Computed values

Calculations on the band of the O-H stretch of OH bonded to Hf (the highest in wavenumber of 3 such; one mode per cell) at the reacting site before the step Hf-O-H* + SiMe3(NMe2) → Hf-O-SiMe3* + HNMe2 (earlier: HfCl4 binds at O-H and loses Cl as HCl, then H2O replaces the grafted group's Cl with OH, releasing HCl (three times)) on α-cristobalite SiO2(101) with a single-silanol density of 4.9 nm⁻² (1.6 nm² cell) with DFT (PBEsol) (remark: not checked against measurements) yield an infrared intensity per cell for polarization perpendicular to the surface of 110 km/mol.